1. S3Sn2 (space group P21/m, #11), conduction-band electrons: HSE06 + spin-orbit coupling thermoelectric power (TEP) at 300 K with doping of 1e+18 per cubic centimetre -493 μV/K, thermoelectric power (TEP) at 300 K with doping of 1e+19 per cubic centimetre -300 μV/K, thermoelectric power (TEP) at 300 K with doping of 1e+20 per cubic centimetre -135 μV/K, thermoelectric power (TEP) at 300 K with doping of 1e+21 per cubic centimetre -50 μV/K
2. Ag3S8SnY3 (space group R-3m, #166), p-type transport: r2SCAN + spin-orbit coupling (remark: The undoped crystal's own electrons and holes change the coefficient by 10 μV/K or more up to 10¹⁹ per cm³ at 600 K and up to 10²⁰ at 900 K, and the second set's often at heavier doping and lower temperature too. Those values, of which some even have their sign reversed, hang on the gap, and on giving electrons and holes the same relaxation time. r2SCAN usually makes a gap too narrow. HSE06 gives these bands a gap of 1.05 eV) thermoelectric power (TEP) at 300 K with doping of 1e+18 per cubic centimetre 592 μV/K, thermoelectric power (TEP) at 300 K with doping of 1e+19 per cubic centimetre 395 μV/K, thermoelectric power (TEP) at 300 K with doping of 1e+20 per cubic centimetre 207 μV/K, thermoelectric power (TEP) at 300 K with doping of 1e+21 per cubic centimetre 46 μV/K
3. Ca2Nb2O7 (space group Cmc21, #36), p-type transport: HSE06 + spin-orbit coupling thermoelectric power (TEP) at 300 K with doping of 1e+18 per cubic centimetre 676 μV/K, thermoelectric power (TEP) at 300 K with doping of 1e+19 per cubic centimetre 478 μV/K, thermoelectric power (TEP) at 300 K with doping of 1e+20 per cubic centimetre 282 μV/K, thermoelectric power (TEP) at 300 K with doping of 1e+21 per cubic centimetre 93 μV/K
4. Al2H8Mg (space group P-3m1, #164), p-type transport: HSE06 + spin-orbit coupling thermoelectric power (TEP) at 300 K with doping of 1e+18 per cubic centimetre 686 μV/K, thermoelectric power (TEP) at 300 K with doping of 1e+19 per cubic centimetre 488 μV/K, thermoelectric power (TEP) at 300 K with doping of 1e+20 per cubic centimetre 292 μV/K, thermoelectric power (TEP) at 300 K with doping of 1e+21 per cubic centimetre 124 μV/K
5. AsBiSe2Te (space group R3m, #160), conduction-band electrons: HSE06 + spin-orbit coupling thermoelectric power (TEP) at 300 K with doping of 1e+18 per cubic centimetre -215 μV/K, thermoelectric power (TEP) at 300 K with doping of 1e+19 per cubic centimetre -85 μV/K, thermoelectric power (TEP) at 300 K with doping of 1e+20 per cubic centimetre -53 μV/K
6. BaCa4Te5 (space group C2/m, #12), p-type transport: r2SCAN + spin-orbit coupling thermoelectric power (TEP) at 300 K with doping of 1e+18 per cubic centimetre 455 μV/K, thermoelectric power (TEP) at 300 K with doping of 1e+19 per cubic centimetre 262 μV/K, thermoelectric power (TEP) at 300 K with doping of 1e+20 per cubic centimetre 99 μV/K, thermoelectric power (TEP) at 300 K with doping of 1e+21 per cubic centimetre 23 μV/K
7. Cd4MgS5 (space group R3m, #160), conduction-band electrons: r2SCAN + spin-orbit coupling thermoelectric power (TEP) at 300 K with doping of 1e+18 per cubic centimetre -281 μV/K, thermoelectric power (TEP) at 300 K with doping of 1e+19 per cubic centimetre -112 μV/K, thermoelectric power (TEP) at 300 K with doping of 1e+20 per cubic centimetre -28 μV/K
8. BaCu2S4Sn (space group P3121, #152), p-type transport: HSE06 + spin-orbit coupling thermoelectric power (TEP) at 300 K with doping of 1e+18 per cubic centimetre 522 μV/K, thermoelectric power (TEP) at 300 K with doping of 1e+19 per cubic centimetre 327 μV/K, thermoelectric power (TEP) at 300 K with doping of 1e+20 per cubic centimetre 146 μV/K, thermoelectric power (TEP) at 300 K with doping of 1e+21 per cubic centimetre 50 μV/K
9. Pb3ZrTi2O9 (space group Cm), electrons: HSE06 + spin-orbit coupling thermoelectric power (TEP) at 300 K with doping of 1e+18 per cubic centimetre -540 μV/K, thermoelectric power (TEP) at 300 K with doping of 1e+19 per cubic centimetre -349 μV/K, thermoelectric power (TEP) at 300 K with doping of 1e+20 per cubic centimetre -192 μV/K, thermoelectric power (TEP) at 300 K with doping of 1e+21 per cubic centimetre -62 μV/K
10. O4SnZr (space group I-4m2, #119), conduction-band electrons: HSE06 + spin-orbit coupling thermoelectric power (TEP) at 300 K with doping of 1e+18 per cubic centimetre -401 μV/K, thermoelectric power (TEP) at 300 K with doping of 1e+19 per cubic centimetre -210 μV/K, thermoelectric power (TEP) at 300 K with doping of 1e+20 per cubic centimetre -67 μV/K
11. As3NSn2Zn2 (space group C2, #5), p-type transport: r2SCAN + spin-orbit coupling (remark: The undoped crystal's own electrons and holes change the coefficient by 10 μV/K or more up to 10¹⁹ per cm³ at 300 K, up to 10²⁰ at 600 K and up to 10²⁰ at 900 K, and the second set's often at heavier doping and lower temperature too. Those values, of which some even have their sign reversed, hang on the gap, and on giving electrons and holes the same relaxation time. r2SCAN usually makes a gap too narrow. HSE06 gives these bands a gap of 0.27 eV) thermoelectric power (TEP) at 300 K with doping of 1e+18 per cubic centimetre -2 μV/K, thermoelectric power (TEP) at 300 K with doping of 1e+19 per cubic centimetre 191 μV/K, thermoelectric power (TEP) at 300 K with doping of 1e+20 per cubic centimetre 105 μV/K, thermoelectric power (TEP) at 300 K with doping of 1e+21 per cubic centimetre 51 μV/K
12. CaMgO2 (space group Pnma, #62), conduction-band electrons: HSE06 + spin-orbit coupling thermoelectric power (TEP) at 300 K with doping of 1e+18 per cubic centimetre -381 μV/K, thermoelectric power (TEP) at 300 K with doping of 1e+19 per cubic centimetre -193 μV/K, thermoelectric power (TEP) at 300 K with doping of 1e+20 per cubic centimetre -60 μV/K